Calculated properties

Be(NO3)2 in I-42d
functional: r2SCAN+rVV10
formation enthalpy: -0.83 eV per atom

Ti9Cd2Tl2Al2C5 in P3m1
functional: r2SCAN+rVV10
formation enthalpy: -0.67 eV per atom

cesium rubidium sulfide CsRbS4 in I-42d
functional: r2SCAN+rVV10
formation enthalpy: -0.83 eV per atom

Cu2Ge2WSe4S4 in P-42m
functional: r2SCAN
formation enthalpy: -0.41 eV per atom

SmTiO2N in Pmn21
functional: r2SCAN
formation enthalpy: -2.98 eV per atom

barium platinum titanium oxide Ba7PtTi32O72 in Amm2
functional: r2SCAN
formation enthalpy: -3.32 eV per atom

ZnPo in P63mc
functional: r2SCAN+rVV10
formation enthalpy: -0.27 eV per atom

CuCo2RhTe6 in P-31m
functional: r2SCAN+rVV10
formation enthalpy: -0.23 eV per atom

intermetallic K3Pd8Hg in Cm
functional: r2SCAN
formation enthalpy: -0.07 eV per atom

SiS2 in P42/nmc
functional: HSE06+D3
formation enthalpy: -0.71 eV per atom
measured: SiS2 (Ibam): formation enthalpy = -250.6 kJ/mol, or -0.8658 eV/atom (298 K)

intermetallic Tb4Ga13 in P2/m
functional: r2SCAN
formation enthalpy: -0.53 eV per atom

ilmenite TiSnO3
functional: HSE06+D3
formation enthalpy: -2.41 eV per atom

rubidium barium niobium oxide RbBa4Nb13O22 in I4mm
functional: r2SCAN
formation enthalpy: -2.69 eV per atom

InBN2 in I-42d
functional: r2SCAN
formation enthalpy: -0.37 eV per atom

IrSiTe in P21/c
functional: r2SCAN+rVV10
formation enthalpy: -0.38 eV per atom

magnesium scandium gallium oxide MgScGaO4 in P2/m
functional: HSE06
formation enthalpy: -2.84 eV per atom

potassium sodium aluminum oxide KNa10Al11O22 in Cm
functional: r2SCAN
formation enthalpy: -2.78 eV per atom

Bi3Ni2CoO8 in Pmc21
functional: r2SCAN+U
formation enthalpy: -1.23 eV per atom

PaW2 in Fd-3m
functional: r2SCAN
formation enthalpy: 0.20 eV per atom

iron chromium oxide FeCr2O4 in I41/amd
functional: r2SCAN+U
formation enthalpy: -2.17 eV per atom
measured: FeCr2O4 (chromite, Fd-3m): formation enthalpy = -1444.7 kJ/mol (298 K)

gallium arsenide Ga38As33 in P31m, spin polarisation off
functional: r2SCAN+rVV10
formation enthalpy: -0.34 eV per atom

copper zinc vanadium oxide CuZnVO4 in Imma
functional: r2SCAN+U
formation enthalpy: -1.76 eV per atom

Lu2Sc2Si2C in I4/mmm
functional: r2SCAN
formation enthalpy: -0.82 eV per atom

barium magnesium ruthenium oxide Ba2Mg2RuO2 in I4/mmm
functional: r2SCAN+rVV10
formation enthalpy: -1.47 eV per atom

potassium scandium zirconium nitride KSc3Zr2N6 in P-3m1
functional: r2SCAN
formation enthalpy: -1.86 eV per atom

cesium bromide Cs18Br19 in P2/m
functional: r2SCAN+rVV10
formation enthalpy: -2.00 eV per atom

lithium tin hydride Li2SnH6 in P42/mnm
functional: r2SCAN
formation enthalpy: 0.00 eV per atom

La4CuAl3O12 in P21/c
functional: r2SCAN
formation enthalpy: -3.27 eV per atom

La5Re2Si2Sb2O3Br in P4/nmm
functional: r2SCAN+rVV10
formation enthalpy: -2.00 eV per atom

tantalum iridium germanide Ta3Ir12Ge2 in Cm
functional: r2SCAN
formation enthalpy: -0.54 eV per atom

Zr6Pb2C3H4 in R-3m
functional: r2SCAN
formation enthalpy: -0.78 eV per atom

potassium scandium arsenide K3ScAs2 in Ibam
functional: r2SCAN
formation enthalpy: -0.89 eV per atom